Formula	Space group	System	Theory	Calculated min. direct gap [eV]
rhombohedral BiAlO3(11-20) surface	R3c, No. 161	t_film = 10.7 Å	HSE06@PBE	3.416
In4AlAs5	Cm	(010) surface, 8.6 Å film	HSE06 hybrid DFT	1.609